At the DFT-PBEsol level, a neutral C monovacancy (next to 3 Si and 1 V) in VSiC2 (P63mc) (32-atom host supercell) shows an average outward displacement of the defect's nearest neighbors of -0.144 angstrom and a maximum host-atom displacement Δr_max of 0.300 angstrom.
According to DFT-PBE, a neutral Te antisite on the Se site in HgCdSeTe (R3m) (28-atom host supercell) has an average outward displacement of the defect's nearest neighbors of 0.127 angstrom and a maximum host-atom displacement Δr_max of 0.174 angstrom.
At the DFT-PBEsol level, a neutral Co vacancy in CoAl (R-3m) (32-atom cell) shows an average outward displacement of the defect's nearest neighbors of 0.032 angstrom and a maximum host-atom displacement Δr_max of 0.095 angstrom.
At the DFT-PBEsol level, a neutral Sc monovacancy (site 1 of 2) in ordered Sc0.75Al0.25N (Pmmm) (+0.75% equibiaxial strain in (100) ∥ cubic {110}, supercell size: 32 atoms) shows an average outward displacement of the defect's nearest neighbors of 0.084 angstrom and a maximum host-atom displacement Δr_max of 0.112 angstrom.
According to DFT-PBEsol, a neutral N monovacancy in epsilon-TaN (P-62m) (36-atom host supercell) has an average outward displacement of the defect's nearest neighbors of -0.023 angstrom and a maximum host-atom displacement Δr_max of 0.106 angstrom.
At the DFT-PBEsol level, a neutral Mg monovacancy (site 2 of 6) in MgAg (P3m1) (48-atom host supercell) shows an average outward displacement of the defect's nearest neighbors of -0.023 angstrom and a maximum host-atom displacement Δr_max of 0.056 angstrom.
At the DFT-PBEsol level, a neutral S monovacancy (site 2 of 2) in Pb3S2Se (P-3m1) (36-atom host supercell) shows an average outward displacement of the defect's nearest neighbors of -0.069 angstrom and a maximum host-atom displacement Δr_max of 0.084 angstrom.
According to DFT-PBEsol, a neutral N monovacancy (site 4 of 4) in CrMoN2 (P3m1) (32-atom host supercell) has an average outward displacement of the defect's nearest neighbors of 0.054 angstrom and a maximum host-atom displacement Δr_max of 0.118 angstrom.
According to DFT-PBEsol, a neutral In vacancy (site 1 of 6) in In6P4SbAs (Pm) (24-atom cell) has an average outward displacement of the defect's nearest neighbors of -0.167 angstrom and a maximum host-atom displacement Δr_max of 0.245 angstrom.
According to DFT-PBEsol, a neutral Al monovacancy in TiCo2Al (P4/mmm) (32-atom host supercell) has an average outward displacement of the defect's nearest neighbors of -0.013 angstrom and a maximum host-atom displacement Δr_max of 0.118 angstrom.
At the DFT-PBEsol level, a neutral N monovacancy (next to 4 Si) in ordered Ge0.5Si2.5N4 (F-43m) (28-atom host supercell) shows an average outward displacement of the defect's nearest neighbors of 0.010 angstrom and a maximum host-atom displacement Δr_max of 0.059 angstrom.
At the DFT-r2SCAN level, a neutral Rh antisite on the B site in LaRh3B2 (P6/mmm) (36-atom host supercell) shows an average outward displacement of the defect's nearest neighbors of 0.307 angstrom and a maximum host-atom displacement Δr_max of 0.400 angstrom.
At the DFT-PBEsol level, a neutral Cs-on-K antisite in CsKH2F4 (I422) (under +1.6% of biaxial strain in the (001) plane, 32-atom cell) shows an average outward displacement of the defect's nearest neighbors of 0.173 angstrom and a maximum host-atom displacement Δr_max of 0.200 angstrom.
According to DFT-PBEsol, a neutral N monovacancy (site 1 of 4) in ordered Ga0.75Al0.25N (Pm) (32-atom host supercell) has an average outward displacement of the defect's nearest neighbors of -0.035 angstrom and a maximum host-atom displacement Δr_max of 0.115 angstrom.
At the DFT-PBEsol level, a neutral Te monovacancy (next to 3 Pd) in PdPtTe2Se2 (P3m1) (24-atom host supercell) shows an average outward displacement of the defect's nearest neighbors of 0.035 angstrom and a maximum host-atom displacement Δr_max of 0.123 angstrom.
According to DFT-PBEsol, a neutral Si-on-Ge antisite in CoNiGeSi (Pmn21) (32-atom cell) has an average outward displacement of the defect's nearest neighbors of -0.050 angstrom and a maximum host-atom displacement Δr_max of 0.100 angstrom.
According to DFT-PBEsol, a neutral Al antisite on the Ga site (site 1 of 2) in ordered Ga0.4Al0.6As (P1) (30-atom host supercell) has an average outward displacement of the defect's nearest neighbors of -0.005 angstrom and a maximum host-atom displacement Δr_max of 0.006 angstrom.
At the rev-vdW-DF2 level, a neutral Mo monovacancy (next to 3 S and 3 Te) in ordered MoS1.5Te0.5 (P3m1) (24-atom host supercell) shows an average outward displacement of the defect's nearest neighbors of -0.056 angstrom and a maximum host-atom displacement Δr_max of 0.153 angstrom.
At the DFT-PBE level, a neutral P vacancy in Al2PSb (P-4m2) (32-atom cell) shows an average outward displacement of the defect's nearest neighbors of -0.254 angstrom and a maximum host-atom displacement Δr_max of 0.505 angstrom.
According to DFT-PBEsol, a neutral Zn monovacancy (site 1 of 3) in ordered Cd0.25Zn0.75O (P3m1) (32-atom host supercell) has an average outward displacement of the defect's nearest neighbors of 0.159 angstrom and a maximum host-atom displacement Δr_max of 0.173 angstrom.
According to PBE+D3(BJ), a neutral Te antisite on the Se site (site 2 of 3) in Hf4S2Se3Te3 (P3m1) (36-atom host supercell) has an average outward displacement of the defect's nearest neighbors of 0.074 angstrom and a maximum host-atom displacement Δr_max of 0.085 angstrom.
According to r2SCAN+D3(BJ), a neutral S monovacancy (site 1 of 2) in WSSe (P-6m2) (48-atom host supercell) has an average outward displacement of the defect's nearest neighbors of -0.051 angstrom and a maximum host-atom displacement Δr_max of 0.054 angstrom.
At the DFT-PBEsol level, a neutral Ge monovacancy (next to 3 C) in Ge3C (P63mc) (32-atom host supercell) shows an average outward displacement of the defect's nearest neighbors of -0.004 angstrom and a maximum host-atom displacement Δr_max of 2.008 angstrom.
According to PBE+D3(BJ), a neutral S monovacancy (site 2 of 3) in ordered NbS1.5Se0.5 (P-6m2) (36-atom host supercell) has an average outward displacement of the defect's nearest neighbors of 0.195 angstrom and a maximum host-atom displacement Δr_max of 0.553 angstrom.